Computed values

ordered Zr0.5Ti2.5O in Imm2, no. 44 / HSE06 hybrid DFT (remark: doubtful: the cell and its end members may not have kept one structure) / energy of mixing ΔE_mix (reference states: Zr3O and Ti3O, both in space group R-3c) -0.036 meV/atom